DFT results

Within MACE-MPA-0 (machine-learned potential), BaPbTi2O6 in I4mm is found to have an alloy formation enthalpy from the P4mm parent compounds BaTiO3 and PbTiO3 of 1.185 meV per atom.